formula	space group	case	method	remark	step dipole moment per period (positive if it lowers the work function) [D]
TiN	Fm-3m	B step (close-packed, with a triangular microfacet) on the N-ended (111) surface, unreconstructed, one layer high, from the vicinal (332) surface with terraces 13.8 Å wide, second lowest-energy edge termination in PBEsol at midway chemical potentials, whose least coordinated atom is N with 2 neighbours, with 0.33 more N atoms per period than the crystal and its terraces would have	LDA on rescaled PBEsol geometries	such dipoles came out smaller than the few measured ones	-0.101